First-principles data

When one N2 molecule in SiO$_2$ (amorphous, low density) (closest guest–host pair N···O at 2.64 Å, in one cell's bottleneck, bounded by a ring of 8 Si plus 8 O and centred 2.37 Å from the nearest atom of the glass without the guest) is calculated with PBE0-D3(BJ) on r2SCAN+rVV10 geometries (remark: not checked against measurements; the glass is a bond-switching model), the barrier to permeation (highest point of the easiest path through the glass, relative to the free gas) is 0.55 eV and the barrier to diffusion (highest point of the easiest path through the glass, relative to the lowest site) is 0.79 eV. We ran r2SCAN+rVV10 on Ge(100)-p(2×2) + 3.1 N/nm², adsorbed on the bare buckled-dimer surface (surface unit cell of 1.28 nm²) (remark: a rebuilt layer, which a real surface needn't reach) and found that its mean Bader charge before the modification (lifted surface Ge bonded to 2 N of the added atoms) is 0.03 e and its mean Bader charge after the modification (lifted surface Ge bonded to 2 N of the added atoms) is 1.04 e. When the nearest metal to an H on metal at interstitial H (charge -1) in amorphous 1:1:2 indium-gallium-zinc oxide is calculated with LAK on r2SCAN geometries (remark: such values missed their lab check; a learned potential made the glass; some sites include a lasting rearrangement of the glass; most sites probably have a lower form), the size of the quadrupole coupling C_Q of ⁶⁷Zn (mean over 14 sites where that is Zn) is 24.4 MHz, the size of the quadrupole coupling C_Q of ⁶⁷Zn (lowest of 14 sites where that is Zn) is 6.0 MHz, the size of the quadrupole coupling C_Q of ⁶⁷Zn (highest of 14 sites where that is Zn) is 44.8 MHz, the scatter (1σ) of the size of the quadrupole coupling C_Q of ⁶⁷Zn (over 14 sites where that is Zn) is 10.1 MHz, the size of the quadrupole coupling C_Q of ⁶⁷Zn (mean over the 9 sites where it's bonded to 3 O and 1 H) is 27.1 MHz and the size of the quadrupole coupling C_Q of ⁶⁷Zn (mean over the 4 sites where it's bonded to 4 O and 1 H) is 21.2 MHz. We ran B2GP-PLYP-D3(BJ)//ωB97X-D3(BJ) on the gas-phase dissociation InMe(AsH3) → In(AsH3) + CH3 (remark: not checked against measurements) and found that its bond dissociation energy at 0 K is 2.23 eV. We ran DFT-HSE06 on an O atom (bonded to 2 Si at 1.62 to 1.68 Å with an angle of 124°; 0.2 Å into the Si from the interface) in a stack of Si$_4$O$_5$N$_2$/Si(001) (remark: one small model of the interface) and found that its intrinsic-atomic-orbital (IAO) charge of O (ground state) is -0.91 e. When the reaction Ru(C2H5)Cp(CO)* → Ru(C2H5)(Cp)* + CO* on Ru(0001) is calculated with optB88-vdW//rev-vdW-DF2 (remark: this method puts whole depositions too far uphill), the reaction energy (each species adsorbed separately) is -0.18 eV. When a Zn atom (bonded to 5 O at 1.92 to 2.37 Å) in amorphous In-Ga-Zn oxide (In:Ga:Zn = 1:2:1) (defect-free, quenched sample 3) is calculated with r2SCAN with semicore states (remark: such values missed their lab check; a learned potential made the glass), the quadrupole coupling C_Q of ⁶⁷Zn is -19.5 MHz. We ran r2SCAN on HSE06 geometries on the N-F pair (N$_{O}$–F$_{O}$) in zincite (zinc monoxide) (charge +1, spin 1/2, about Cs symmetry, nucleus: O with 4 Zn at 1.93 to 1.98 Å, 3.21 Å from the atom with the most spin, mean of 2 alike) (remark: in a test radical the isotropic part was over 25% off the all-electron value) and found that its isotropic ¹⁷O hyperfine coupling a is -1.80 MHz and its axial ¹⁷O hyperfine coupling b (A∥ = a + 2b) is -2.30 MHz.